First-principles data

transition-state theory on r2SCAN+rVV10 gives the reaction Ge2H6 → GeH3* + GeH3* on amorphous HfO2 with 6.7 OH per nm² (1.19 nm² cell, gas at 10 Pa) (remark: this method missed its lab check on sticking probabilities; a lower path may exist; one patch of a glass that a learned potential made; with estimated vibrations) a log10(A / s⁻¹) for the reaction from the adsorbed state at 250 °C of 11.6 and a log10 k_fwd (k_fwd in s⁻¹, adsorbed reactant) at 250 °C of 1.0.
rev-vdW-DF2//r2SCAN+rVV10 gives the reaction [CH3O]* + Mo(CO)6 → [CH3O]Mo(CO)5* + CO at a full inhibitor layer of trimethoxy(propyl)silane (bound by Si(nPr)(OMe)3 → SiC5H13O2* + CH3O*; 1.7 per nm²), less one molecule per cell, on clean TiN(100) (in-plane cell area 1.78 nm²) (remark: not checked against measurements; other bonds change too) a reaction energy to the adsorbed products, relative to the separated reactants of -1.10 eV and an overall reaction energy, separated reactants to separated products of -0.04 eV.
rev-vdW-DF2//r2SCAN+rVV10 gives the reaction C5H14NSi* + H2O → SiMe3(NMe2) + OH* at a full inhibitor layer of (dimethylamino)trimethylsilane (bound by SiMe3(NMe2) → SiC5H14N* + ½ H2; 2.0 per nm²) on clean Co(0001) (in-plane cell area 1.47 nm²) (remark: r2SCAN+rVV10 missed its lab check on layers' densities and losses) an E_a from the adsorbed state of 0.81 eV, a transition-state energy relative to the separated reactants of 0.41 eV, a largest barrier from any local minimum along the path of 0.87 eV, a reaction energy to the adsorbed products, relative to the separated reactants of -0.75 eV, an overall reaction energy, separated reactants to separated products of -0.03 eV and an E_des of the gaseous product of 0.72 eV.
rev-vdW-DF2//r2SCAN+rVV10 predicts that the reaction [C4H10O3P]* + Ru(tmm)(CO)3 → [C4H10O3P]Ru(tmm)(CO)2* + CO (Ru(tmm)(CO)3 = tricarbonyl(trimethylenemethane)ruthenium) at a full inhibitor layer of butylphosphonic acid (bound by BuPO3H2 + OH* → PC4H10O3* + H2O; 4.7 per nm²) on amorphous Ta2O5 with 4.7 OH per nm² (1.27 nm² cell) (remark: not checked against measurements; one patch of a glass that a learned potential made; the separated products may be too high; the slab has a lower form) has an overall reaction energy, separated reactants to separated products of 2.53 eV.
optB88-vdW//r2SCAN+rVV10 gives the reaction MoO2(acac)2 → MoO(acac)2* + O* (MoO2(acac)2 = bis(acetylacetonato)dioxomolybdenum) at a full inhibitor layer of acetic acid (bound by AcOH → C2H3O2* + ½ H2; 7.4 per nm²), less one molecule per cell, on bare W(110) (1.48 nm² cell) (remark: not checked against measurements; from a constrained structure, not a true saddle; its electronic state is in doubt; the inhibitors move aside, over an unknown barrier) a transition-state energy relative to the separated reactants of 0.70 eV, an E_a from the adsorbed state of 1.65 eV and a transition-state energy difference between the inhibited and uninhibited surfaces (inhibited − uninhibited, each at its best site) of 6.16 eV.
r2SCAN+rVV10 predicts that an inhibitor layer of octylphosphonic acid (bound by OctPO3H2 → PC8H18O3* + ½ H2) on clean Ru(0001) (grafting density 0.6 molecules/nm², 1.57 nm² simulation cell) has a mean O-Ru bond length to the surface of 2.12 Å, a mean Bader charge of the largest adsorbed fragment of a molecule of -0.63 e and a change in the cell's dipole moment from the uninhibited surface (positive if its positive end points outward) of 0.84 e Å.
r2SCAN+rVV10 predicts that the reaction HfCp(NMe2)3 → C11H22HfN3* + H* (by C-H scission; HfCp(NMe2)3 = (cyclopentadienyl)tris(dimethylamido)hafnium) at a full inhibitor layer of (dimethylamino)dimethyl(octyl)silane (bound by SiMe2(nOct)(NMe2) → SiC12H28N* + ½ H2; 1.3 per nm²) on clean Cu(111) (in-plane cell area 1.48 nm²) (remark: the inhibitors move aside, over an unknown barrier) has a q_B(reacting Cu, TS) from Bader charge analysis of 0.05 e, a q_B(reacting C, TS) from Bader charge analysis of 0.56 e and a q_B(reacting H, TS) from Bader charge analysis of -0.26 e.
r2SCAN+rVV10 predicts that the reaction Mo(CO)6 → MoC6O6(NH2)* (in which the surface's Si-N bond parts, with what it took from the surface in brackets) on α-cristobalite SiO2(101) with 4.9 NH2 per nm² (1.63 nm² cell) (remark: not checked against measurements; the slab has a lower form; the surface is metastable, as it has a lower form) has a reaction energy to the adsorbed products, relative to the separated reactants of -0.45 eV.